DFT results

We ran HSE06 on Pb3Ti2SiO9 in P4/mmm and found that its calculated smallest direct gap is 2.262 eV. When trigonal CaZnO2 in P3m1 is calculated with GLLB-SC, the calculated smallest direct gap is 4.340 eV. When trigonal W2SeTe3 in P3m1 is calculated with HSE06@PBE, the calculated smallest direct gap is 1.427 eV. We ran HSE06 on NaSbSe2 in R-3m and found that its calculated smallest direct gap is 1.428 eV. Experiment gives NaSbSe2 (Fm-3m) a band gap of 1.3 eV (298 K, approximate).